{"compound": "diamond cubic silicon", "space_group": "Fd3̄m", "system": "Ga on a lattice site neighboring a Cr interstitial defect, charge +1, spin 2, about Cs symmetry, nucleus: Cr with 1 Ga at 2.46 Å and 9 Si at 2.52 to 2.82 Å, part of the defect and with the most spin", "method": "HSE06", "remark": "transition-metal guests' couplings missed their lab check; the orbital term is left out, and may be large", "⁵³Cr isotropic hyperfine parameter a [MHz]": 17.7, "axial part (A∥ − A_iso)/2 of the ⁵³Cr hyperfine tensor [MHz]": -3.17}